Calculated properties

With HSE06, we obtain for Zn on Ga's site in wurtzite GaN (P63mc) (charge 0, spin 1/2, about Cs symmetry, nucleus: Ga with 4 N at 1.93 to 1.96 Å, 5.0 Å from the atom with the most spin, mean of 2 alike) (remark: the isotropic part lacks core polarization) a Fermi contact term for ⁶⁹Ga of -23.4 MHz and a b(⁶⁹Ga) (axial hf term, A∥ = a + 2b) of 3.15 MHz. Calculations on an O_i-H_i pair in indium gallium zinc oxide (P2/m, no. 10) (Ga and Zn ordered in rows, charge 0, spin 1/2, about C1 symmetry, nucleus: Ga with 4 O at 1.82 to 1.86 Å, 1.82 Å from the atom with the most spin) with DD-PBE0 on HSE06 geometries (remark: this charge is never the stable one; the isotropic part lacks core polarization) yield a Fermi contact term for ⁶⁹Ga of -72.2 MHz and a b(⁶⁹Ga) (axial hf term, A∥ = a + 2b) of 2.81 MHz. With PBEsol on HSE06 geometries, we obtain for interstitial Ga in zinc-blende GaP (F-43m) (charge 0, spin 1/2, about Cs symmetry, nucleus: Ga with 3 P at 2.38 to 2.62 Å and 4 Ga at 2.67 to 2.76 Å, part of the defect, 2.67 Å from the atom with the most spin) (remark: this charge is never the stable one; the state is in doubt; the isotropic part lacks core polarization) a Fermi contact term for ⁶⁹Ga of 116 MHz and a b(⁶⁹Ga) (axial hf term, A∥ = a + 2b) of 15.1 MHz. With r2SCAN on HSE06 geometries, we obtain for Al on Ga's site next to interstitial O in beta-Ga2O3 (C2/m) (charge +1, spin 1/2, on the Ga site with 6 O at a mean 2.00 Å, about C1 symmetry, nucleus: Ga with 4 O at 1.79 to 2.06 Å, 2.41 Å from the atom with the most spin) (remark: the isotropic part lacks core polarization; in a test radical the isotropic part was over 25% off the all-electron value) a Fermi contact term for ⁶⁹Ga of -7.39 MHz and a b(⁶⁹Ga) (axial hf term, A∥ = a + 2b) of 1.16 MHz.